DFT results

Task: estimate the r2SCAN+rVV10 result for La3BiS6 in R-3.
Answer: magnetic moment per atom 0.00 μB/atom

Q: What does r2SCAN give for Cd1 In1 Sb1 Te1 in R3m?
A: The magnetic moment per atom is 0.00 μB/atom.

Task: estimate the r2SCAN result for tetragonal Pt3Al in P4/mbm.
Answer: magnetic moment per atom 0.00 μB/atom

Task: estimate the r2SCAN+rVV10 result for K2 S5 Sn2 in C2/c.
Answer: magnetic moment per atom 0.00 μB/atom

Q: What does r2SCAN+U+rVV10 give for molybdenum oxytribromide in P21/c (remark: the magnetic order is undecided)?
A: The magnetic moment per atom is 0.00 μB/atom.

Task: estimate the r2SCAN+rVV10 result for MgZn2P2 in P-3m1.
Answer: magnetic moment per atom 0.00 μB/atom

Q: What does r2SCAN give for Cd2 In2 O5 in R3m?
A: The magnetic moment per atom is 0.00 μB/atom.

Task: estimate the HSE06 result for As1 I5 Sr4 in C2/m.
Answer: magnetic moment per atom 0.00 μB/atom

Q: What does r2SCAN+rVV10 give for ramsdellite-type titanium dioxide?
A: The magnetic moment per atom is 0.00 μB/atom.

Q: What does r2SCAN give for Al6 Co1 Cu3 in P3m1?
A: The magnetic moment per atom is 0.00 μB/atom.

Task: estimate the r2SCAN+rVV10 result for Hg1 Na1 Sr1 in I4/mmm.
Answer: magnetic moment per atom 0.00 μB/atom

Q: What does r2SCAN+rVV10 give for Bi2 Si1 Th3 in Fddd?
A: The magnetic moment per atom is 0.00 μB/atom.

Task: estimate the r2SCAN result for In1 O4 W1 in C2/m.
Answer: magnetic moment per atom 0.00 μB/atom

Q: What does r2SCAN give for NaEu2S3 in Immm?
A: The magnetic moment per atom is 2.17 μB/atom.

Q: What does rev-vdW-DF2 give for Au1 Cl4 K5 in C2/m?
A: The magnetic moment per atom is 0.00 μB/atom.

Task: estimate the r2SCAN result for Cr8O21 in P1.
Answer: magnetic moment per atom 0.00 μB/atom